Computed values

clean, 2×1-reconstructed (001) face of silicon, band of the scissor of GeH2 bonded to two Ge (mixed with the scissor of GeH2 bonded to Ge; one mode per cell) at the reacting site after the step Ge2H6(g) → Ge2H5* + H* (at neighbouring atoms of two dimers in one row (bare Si and bare Ge)), 2.4 nm² supercell
functional: r²SCAN+rVV10
remark: not checked against measurements; the product may have lower forms
IR intensity per cell with the field normal to the surface: 41 km/mol